First-principles data

[DFT (PBEsol)] CeCuSeTe [R3̄m]: heat of formation = -0.92 eV per atom
[DFT-LDA] WRuRhPt [Pmmm] (remark: doubtful: it includes the strain energy of another functional's geometry): heat of formation = -0.20 eV per atom
[DFT (PBEsol)] SrCaLi [P4/nmm]: heat of formation = 0.05 eV per atom
[r2SCAN meta-GGA] Rh₂GaB₂ [I4/mmm]: heat of formation = -0.37 eV per atom
[vdW-DF-C09] scheelite-type PbMoO₄: heat of formation = -2.09 eV per atom [experiment: formation enthalpy -1051.9 kJ/mol, or -1.817 eV/atom (wulfenite, 298.15 K)]
[HSE06 hybrid DFT] MgYAu₂Zn₂ [P3̄m1]: heat of formation = -0.58 eV per atom
[DFT-LDA] BeCd₃Te₄ [I4̄2m]: heat of formation = -0.34 eV per atom
[rVV10] Ge₃S₄Te₂ [P3m1]: heat of formation = -0.17 eV per atom
[mBEEF] CaMn₂NP [Cmcm] (remark: doubtful: it includes the strain energy of another functional's geometry): heat of formation = -0.66 eV per atom
[DFT-LDA] NbNi6Cd [P4/mmm]: heat of formation = -0.18 eV per atom
[N12] Ni₆GaAs [P4/mmm]: heat of formation = -0.40 eV per atom
[r2SCAN+SOC] Zr₈ZnCdGa₂ [P422]: heat of formation = -0.30 eV per atom